Calculations on the reaction Mo(CH3C(CH2)(CH3)N)((CH3)3CN)(N(CH3)2)2* → Mo((CH3)3CN)(N(CH3)2)2* + CH3C(CH2)(CH3)N* on Mo(111) with optB88-vdW//rev-vdW-DF2 (remark: this method puts whole depositions too far uphill) yield an energy of reaction with all species adsorbed separately of -1.58 eV.
With rev-vdW-DF2, we obtain for CHCCHCCCHCHO* → CHCCHCCCHCO* + H* on Ru(10-11) (remark: not checked against measurements) an energy of reaction with all species adsorbed separately of -0.61 eV.
Calculations on the ligand transfer F* + BBr3 → Br* + BFBr2, which hands Br to a top Ga atom (originally bonded to 3 F and 2 O) on fluorinated β-Ga2O3(010) with 11.6×10¹⁴ F/cm² (1.37 nm² surface cell) with ωB97M-V//r²SCAN+rVV10 (remark: not checked against measurements; the ligand ends on another atom; the surface is metastable, as it has a lower form) yield a ΔE_r from isolated reactants to desorbed products of -1.23 eV.
Calculations on the reaction CCHCHCH(C)O* → CHCHC* + CCHO* on Ir(211) with optB88-vdW//rev-vdW-DF2 (remark: not checked against measurements) yield an energy of reaction with all species adsorbed separately of -0.67 eV.
Calculations on the reaction CH2CH* + O* → CH2C* + OH* on Rh(211) with r²SCAN+rVV10//rev-vdW-DF2 (remark: not checked against measurements; the slab's lower magnetic state isn't used) yield an energy of reaction with all species adsorbed separately of -0.69 eV.
With r²SCAN on r²SCAN+rVV10 geometries, we obtain for the reaction Si-CH3 + NH3 → Si-NH2 + CH4 of one molecule with one Si-CH3 bond in methyl-terminated OSG (SiCOH) with Me/Si ≈ 0.67 (Si27C18O45H54 cell) (attack on Si bonded to 3 O and 1 C, cleaving one 1.83 Å bond to C that carries 3 H and 1 Si, at 110°, 110° and 112° to that bond, site chosen for low TS energy) (remark: the same calculation in r2SCAN+rVV10 missed its lab check on reaction energies; the glass is a bond-switching model) a reaction energy (relative to the gas-phase molecule and pristine glass, by-product in the gas phase, negative if exothermic) of -0.78 eV.
With ωB97M-V//r²SCAN+rVV10, we obtain for the reaction Ru(chd)(CO)3 → Ru(chd)(CO)2* + CO (Ru(chd)(CO)3 = tricarbonyl(1,3-cyclohexadiene)ruthenium) on H-terminated Si(100)-(2×1), one H per surface dimer atom (1.18 nm² supercell) (remark: not checked against measurements) a reaction energy before product desorption, relative to the separated reactants of -0.06 eV, an overall energy change of reaction from isolated reactants to isolated products of 0.10 eV and a by-product desorption energy of 0.16 eV.
With HSE06-D3(BJ)//r²SCAN+rVV10, we obtain for the reaction CH3* + H* → CH4(g) (recombinative desorption) at two bonded surface atoms (Ga-CH3 and N-H) on otherwise clean GaN(11-20) (1.14 nm² cell) (remark: not checked against measurements) a reaction energy to the separated products of 0.99 eV, an energy of reaction to the adsorbed products (desorption not included) of 0.72 eV and a product desorption energy of 0.27 eV.
Calculations on the etch step (*C)2SiF2 + HF(g) → (*C)SiF3 + *CH (HF breaking the Si-C back bond; once the site has reacted with 1 HF) on H-terminated 4H-SiC(0001) (one H per surface Si atom) (0.98 nm² surface cell) with HSE06-D3(BJ)//r²SCAN+rVV10 (remark: not checked against measurements; on the hexagonally stacked one of this polytype's two terraces; other bonds change too) yield a reaction energy from separated reactants to product of -0.77 eV.
Calculations on the etch step (*O)3Si(OH) + HF(g) → (*O)3SiF + H2O(g) (HF replacing OH) on amorphous SiO2 surface with 1.4 free OH/nm² (reaction site: Si, initial bonds to O: 1.62, 1.64, 1.64 and 1.66 Å, bond broken: 1.62 Å, cell area: 1.45 nm²) with RPBE//r²SCAN+rVV10 (remark: not checked against measurements; one patch of a glass that a learned potential made; one site of one small amorphous model; other bonds change too; the surface is metastable, as it has a lower form) yield a relative energy of the separated products (separated reactants = 0) of -0.46 eV, a final-state energy relative to the separated reactants (products still adsorbed) of -0.31 eV and a desorption energy of the gas-phase product of -0.14 eV.
With rev-vdW-DF2 on r²SCAN+rVV10 geometries, we obtain for the reaction Si-N + HCl → Si-Cl + H-N of one molecule with one Si-N bond in a-SiOCN containing 11 at.% H (Si40O40N18C10H14 cell) (one 1.69 Å bond picked for low TS energy, with 2 O and 2 N on the attacked Si and 1 H and 2 Si on the leaving N, whose other bonds make 117° and 135° with the reacting bond) (remark: the same calculation in r2SCAN+rVV10 missed its lab check on reaction energies; the glass is a bond-switching model; the attacked bond doesn't fully break) an overall reaction energy from the free gas molecule and guest-free glass to the product (negative if downhill) of -0.38 eV.
Calculations on the elementary step CHNH2* + * → CNH2* + H* on tetragonal WSi2(112) with Si termination with optB88-vdW//rev-vdW-DF2 (remark: not checked against measurements; the surface itself rearranges) yield an energy of reaction with all species adsorbed separately of -0.13 eV.
With RPBE//r²SCAN+rVV10, we obtain for the reaction Ta(NMe2)5 → C10H29N5Ta* + H* (by C-H scission; Ta(NMe2)5 = pentakis(dimethylamido)tantalum) on bare Co(0001) (0.84 nm² cell) (remark: not checked against measurements) an energy of the adsorbed products relative to the separated reactants, with surface annealing of 1.37 eV.
With r²SCAN+rVV10, we obtain for the reaction MoCl5 → MoCl4* + Cl* at a full inhibitor layer of ethanol (bound by EtOH → C2H5O* + ½ H2; 4.7 per nm²) on Cu (111), bare (1.48 nm² supercell) (remark: not checked against measurements; the inhibitors move aside, over an unknown barrier) a reaction energy before product desorption, relative to the separated reactants of -2.84 eV.
Calculations on the reaction SiBr2I* → SiBrI* + Br* on Si-terminated TiSi(210) (axes b < c < a) with rev-vdW-DF2 (remark: not checked against measurements) yield an energy of reaction with all species adsorbed separately of -0.25 eV.
Calculations on the reaction CH3NH2* → CH2NH2* + H* on Al-terminated θ-CuAl2(001) with RPBE//rev-vdW-DF2 (remark: not checked against measurements) yield an energy of reaction with all species adsorbed separately of 0.36 eV.
With rev-vdW-DF2//r²SCAN+rVV10, we obtain for the reaction O-H* + HfCl4 → O-HfCl3* + HCl on amorphous HfO2 with 6.7 OH per nm² (1.19 nm² cell) (remark: not checked against measurements; one patch of a glass that a learned potential made) a reaction energy before product desorption, relative to the separated reactants of -1.40 eV, an overall energy change of reaction from isolated reactants to isolated products of -1.20 eV and a by-product desorption energy of 0.20 eV.
With optB88-vdW//rev-vdW-DF2, we obtain for splitting of SiH2CH2CHCH2* into CH2CHCH2* + SiH2* on the mixed cobalt/silicon-terminated CoSi(100) surface (remark: not checked against measurements) an energy of reaction with all species adsorbed separately of 0.32 eV.
Calculations on the reaction Ir(CH3C(CH2)CH3)F5* → IrF5* + CH3C(CH2)CH3* on Al/Ir-terminated IrAl(110) with optB88-vdW//rev-vdW-DF2 (remark: this method puts whole depositions too far uphill) yield an energy of reaction with all species adsorbed separately of -0.75 eV.
With rev-vdW-DF2, we obtain for formation of TiBr3* and HBr* from TiBr4* and H* on Al-terminated γ-TiAl(110) (remark: this method puts whole depositions too far uphill) an energy of reaction with all species adsorbed separately of 1.98 eV.
With RPBE//rev-vdW-DF2, we obtain for the reaction Al(CH3CH(CH2)CH3)2* + TiCl4* → Al(CH3CH(CH2)CH3)2Cl* + TiCl3* on Al-terminated Al3Ti(110) (remark: this method puts whole depositions too far uphill) an energy of reaction with all species adsorbed separately of 0.42 eV.
With RPBE//rev-vdW-DF2, we obtain for the reaction N(CH3)2* → CH3NCH2* + H* on Si-terminated C49-TiSi2(021) (axes a < c < b) (remark: not checked against measurements) an energy of reaction with all species adsorbed separately of 0.43 eV.
Calculations on the reaction Hf(NEtMe)4 → Hf(NEtMe)3* + NEtMe* (Hf(NEtMe)4 = tetrakis(ethylmethylamido)hafnium) on W (110), bare (1.13 nm² supercell) with optB88-vdW//r²SCAN+rVV10 (remark: not checked against measurements) yield an energy of the adsorbed products relative to the separated reactants, with surface annealing of -3.33 eV.
Calculations on dissociation of cyclic CH(SiH)CHCHCHCH* into (Cp)* + SiH* on Si-terminated Mo3Si(110) with r²SCAN+rVV10//rev-vdW-DF2 (remark: not checked against measurements) yield an energy of reaction with all species adsorbed separately of -0.20 eV.